## TlPt2S3 in P-3m1
DFT (r2SCAN) results
mean Bader atomic volume of thallium: 28.8 Å^3
mean Bader atomic volume of platinum: 18.3 Å^3
mean Bader atomic volume of sulfur: 22.8 Å^3

## Ag5ZnAl2 in No. 55
DFT (r2SCAN) results
absorption cross section per unit volume of a small sphere in water from 400 to 700 nm: 14 μm²/μm³
absorption cross section per unit volume of a small sphere in water from 700 to 1350 nm: 4.0 μm²/μm³

## Ag2BeSnS4 in No. 82
DFT (r2SCAN) results
modulus of rigidity (G): 20.1 GPa
E: 54.7 GPa
negative ratio of transverse to axial strain: 0.36
theoretical density: 4.62 g/cm^3
bulk modulus B: 65.9 GPa
universal elastic anisotropy index: 0.67

## Ca3Ni2Zn2Sb4 in No. 164
DFT (r2SCAN) results
magnetic moment: 0.07 μB per atom

## V5Mo4Zn in No. 123
DFT (r2SCAN) results
real part ε1 of the complex permittivity for 633 nm light: -2.6
imaginary part of the dielectric function at 633 nm: 28

## YCuAs2 in No. 139
DFT (r2SCAN) results
bare intraband plasma frequency ħω_p: 5.26 eV
minimum unscreened plasma energy over polarizations: 1.25 eV
energy of the lowest plasmon mode: 16.67 eV
solar absorptance αs (opaque): 47 %
light transmittance τv of a 10 nm layer: 34 %
hyperbolic bandwidth: 0.93 eV

## BaNd2Mo4O16 in No. 15
DFT (r2SCAN) results
C46: 3.1 GPa

## C9H18N2O3S in No. 4
r²SCAN+rVV10 results
ΔE(VB1–VB2): 0.00 eV